Computed values

According to DFT (r2SCAN), mercury cadmium telluride (Hg$_{3}$CdTe$_{4}$) in P-43m (remark: without scattering by electrons) has a lattice contribution to the thermal conductivity along a at 300 K (Boltzmann transport, r2SCAN functional) of 0.76 W m-1 K-1, a BTE-calculated b-direction phonon thermal conductivity κ$_{ph}$ at 300 K in r2SCAN of 0.76 W m-1 K-1, a r2SCAN BTE lattice thermal conductivity along c at 300 K of 0.76 W m-1 K-1, a κ$_{L}$ (avg., isotopically pure, 300 K, r2SCAN-BTE) of 0.76 W m-1 K-1 and a r2SCAN Boltzmann-transport lattice thermal conductivity κ$_{l}$ along the best-conducting direction at 300 K of 0.76 W m-1 K-1.